DFT results

When the (100) surface of Ag3Cd (Pnnm) (10.0 Å film) is calculated with PBEsol, the calculated energy gap is 0.00 eV. When rhombohedral BaSr2Zr2Nb2O12 (R3m, rhombohedral) is calculated with PBE (remark: doubtful: it includes the strain energy of another functional's geometry), the ΔH_f is -3.01 eV per atom. When Be2Zn3S2Te3 (Cm) is calculated with HSEsol, the calculated energy gap is 1.32 eV. Measurements on Co (phase not stated) find a mean surface energy of 2.282 J/m² (high temperature, printed temperature unit doubtful). We ran PBEsol on the (0001) surface of dhcp Co (P63/mmc) (4.0 Å film) and found that its specific surface energy is 2.43 J m⁻². We ran PBE+D3(BJ) on a nanosheet of monoclinic ordered Hf0.5Zr0.5Se2 (P21/m, monoclinic) (1 ML) and found that its electron affinity (EA) is 5.08 eV. We ran LDA on a neutral H interstitial in marcasite FeS2 (Pnnm) (24-atom cell, S-rich) (remark: doubtful: it includes the strain energy of another functional's geometry) and found that its energy of formation is 1.31 eV. We ran PBE on trigonal Fe2Ni(0001) surface (P-3m1, trigonal) (4.9 Å slab) and found that its work function Φ is 4.09 eV. When rhombohedral ordered In0.4Al0.6As0.2Sb0.8(11-20) surface (R3m, rhombohedral) (4.4 Å slab) is calculated with PBE, the VBM depth below vacuum is 5.10 eV.